Crystal; Symmetry; System; expt.; Theory; Result
Mg2SiO4; I-42d; -; Mg2SiO4 (forsterite, Pnma): density = 3.214 g/cm³ (298 K); DFT (r2SCAN); "density 3.02 g/cm³; energy above competing phases 59 meV/atom; cohesive energy 5.80 eV/atom"
Pr6YGa; P4/mmm; -; -; DFT (r2SCAN); formation energy -0.2 eV per atom
CsInSb4; Fdd2; -; -; r²SCAN+rVV10; "shear modulus 13 GPa; Young's modulus 35 GPa"
Sc4Ru5In; R-3m; -; -; DFT (r2SCAN); "shear modulus 70 GPa; Young's modulus 183 GPa"
Sc2ReTc3; P63/mmc; -; -; DFT (r2SCAN); "shear modulus 42 GPa; Young's modulus 119 GPa"
TlBaLaSc2Se2S4; Cc; (010) surface; -; DFT (r2SCAN); surface energy 0.5 J/m²
HfZrRuPtSnTe(010) surface; Pmm2; -; -; DFT (r2SCAN); surface energy 1.6 J/m²
Cu3Ge2Si3P6; I-43m; -; -; DFT (r2SCAN); bulk modulus 86 GPa